DFT results

According to revPBE, tetragonal ordered Ba0.5Ca0.5HfO3 in P4/mmm (at 5 GPa) has a mean electron effective mass of 0.49 electron masses.
At the DFT-LDA level, monoclinic ZrPtS4 in P2/m shows a mean electron effective mass of 0.42 electron masses.
According to DFT (PBE), ScGa2AlSe6 in R3 has a mean electron effective mass of 0.13 electron masses.
According to DFT (PBE), Zn2SnSiO6 in R3 has a mean electron effective mass of 0.23 electron masses.
According to optB86b-vdW, monoclinic ordered BaSi0.5Ge0.5F6 in C2/m has a mean electron effective mass of 0.95 electron masses.
At the r²SCAN+D3(BJ) level, tetragonal ordered Ga0.4Al0.6As in I-4m2 (+0.8% biaxial strain in the (001) plane) shows a mean electron effective mass of 0.16 electron masses.
At the DFT (PBE) level, monoclinic Y2HfTiO7 in Cm (+1% biaxial strain in the (100) plane) (remark: doubtful: the k-points may have missed a band edge, or a crossing of bands) shows a mean electron effective mass of 4.61 electron masses.
According to r2SCAN meta-GGA, tetragonal Bi2ScAlO6 in P4/mmm (at 4 GPa) has a mean electron effective mass of 0.19 electron masses.
According to GLLB-SC, hexagonal Al2BN3 in P6_3mc has a mean electron effective mass of 0.37 electron masses.
At the DFT (PBEsol) level, wurtzite AlP in P6_3mc (on the lattice of GaP) shows a mean electron effective mass of 0.32 electron masses.
At the DFT (PBE) level, trigonal ordered Al0.5In0.5GaO3 in P-3m1 shows a mean electron effective mass of 0.25 electron masses.
At the DFT (PBE) level, orthorhombic SrHfO3 in Imma (+1.5% biaxial strain in the (001) plane) shows a mean electron effective mass of 0.60 electron masses.